Calculated properties

Compound  Symmetry  Theory  Result
ScNbRu2  No. 225  r²SCAN  r2SCAN electron-phonon resistivity at 300 K in the lowest-resistivity direction, including any SOC correction 8.65 μΩ-cm
ScZr2N3  No. 71  r²SCAN  r2SCAN electron-phonon resistivity at 300 K in the lowest-resistivity direction, including any SOC correction 11.65 μΩ-cm
rock-salt ScAs  Fm-3m  r²SCAN  r2SCAN electron-phonon resistivity at 300 K in the lowest-resistivity direction, including any SOC correction 18.31 μΩ-cm; density × phonon-limited electrical resistivity at 300 K 88.7 μΩ cm g/cm³
Ti3C2N  No. 71  r²SCAN  r2SCAN electron-phonon resistivity at 300 K in the lowest-resistivity direction, including any SOC correction 12.28 μΩ-cm
vanadium aluminium carbide MAX phase  -  r²SCAN  r2SCAN electron-phonon resistivity at 300 K in the lowest-resistivity direction, including any SOC correction 13.79 μΩ-cm
ErPdIn  No. 189  r²SCAN  r2SCAN electron-phonon resistivity at 300 K in the lowest-resistivity direction, including any SOC correction 28.22 μΩ-cm
Li6Mg  No. 148  r²SCAN  r2SCAN electron-phonon resistivity at 300 K in the lowest-resistivity direction, including any SOC correction 14.08 μΩ-cm
Sr2CuGa  R3m  r²SCAN  r2SCAN electron-phonon resistivity at 300 K in the lowest-resistivity direction, including any SOC correction 41.04 μΩ-cm
Ti3SiN2  No. 194  r²SCAN  r2SCAN electron-phonon resistivity at 300 K in the lowest-resistivity direction, including any SOC correction 49.32 μΩ-cm
CaCuIn5  P4/mmm  r²SCAN  r2SCAN electron-phonon resistivity at 300 K in the lowest-resistivity direction, including any SOC correction 14.74 μΩ-cm
Sc4GeN3  No. 194  r²SCAN  r2SCAN electron-phonon resistivity at 300 K in the lowest-resistivity direction, including any SOC correction 22.94 μΩ-cm
Sr2Ag3  Cmcm  r²SCAN  r2SCAN electron-phonon resistivity at 300 K in the lowest-resistivity direction, including any SOC correction 12.77 μΩ-cm